DFT results

1. In₄N₂PAs (P3m1), Te_P, site fraction 1/4: HSE06 substitution energy 0.6 eV
2. Zn₃PBrI₂ (Pm), Se_P, site fraction 1/4: LDA substitution energy 0.7 eV
3. Y₄As₃Te (P6₃/mmc), I_Te, site fraction 1/6: LDA (remark: doubtful: it includes the strain energy of another functional's geometry) substitution energy 0.4 eV
4. cubic inverse perovskite Ca₃GeO, Sc_Ca, site fraction 1/24: WC (remark: doubtful: it includes the strain energy of another functional's geometry) substitution energy 0.6 eV
5. La₅GaTe₈ (I-4), Ca_La (site 2 of 2), site fraction 1/10: optB88-vdW (remark: doubtful: it includes the strain energy of another functional's geometry) substitution energy 1.1 eV
6. La3Pd2Sn4 (C2/m), Lu substituting for La (8-fold site), 1 in 12: MACE-MPA-0 (machine-learned potential) substitution energy 0.8 eV
7. Mg2CrRh5B2 (P4/mbm), Ga substituting for B, 1 in 8: MACE-MPA-0 (machine-learned potential) (remark: not the ground state) substitution energy 1.2 eV
8. Zr₆NbRh₅ (C2/m), Ti_Zr (next to 2 Nb and 6 Rh), site fraction 1/12: optB88-vdW (remark: doubtful: it includes the strain energy of another functional's geometry) substitution energy 0.1 eV